## SiHI$_3$ bound to the Si-terminated (210) face of HfSi (unit cell with b < c < a)
RPBE//rev-vdW-DF2 results
remark: the same calculation in rev-vdW-DF2 missed its lab check on binding energies; an adsorbate has partly split; some starts fell apart, so it may be short-lived
harmonic free energy of adsorption at 10 Pa (200 °C): 0.37 eV
harmonic free energy of adsorption at 10 Pa (300 °C): 0.64 eV
harmonic free energy of adsorption at 10 Pa (400 °C): 0.90 eV

## SiCl$_2$F$_2$ adsorbed on the Co/Si termination of CoSi$_2$(110)
rev-vdW-DF2 results
remark: this method missed its lab check on binding energies
harmonic free energy of adsorption at 10 Pa (200 °C): 0.86 eV
harmonic free energy of adsorption at 10 Pa (300 °C): 1.09 eV
harmonic free energy of adsorption at 10 Pa (400 °C): 1.33 eV